DFT results

crystal, system, theory, remark, result
gas-phase dissociative electron attachment e⁻ + Rh(MeCp)(CO) → Rh(CO) + MeCp⁻, -, ωB97M-V//ωB97X-D3(BJ), not checked against measurements; a ground state's spin is unsure, reaction threshold energy from thermochemistry at 0 K 1.23 eV
wurtzite Al0.67Sc0.33N alloyed with Y at 12.5% of the cation sites, "relaxed lattice parameters and positions (zero stress), one Al26Sc16Y6N48 SQS, no configurational averaging", LDA, the same calculation in HSE06 missed its lab check, calculated electronic band gap (counting any defect levels) 2.84 eV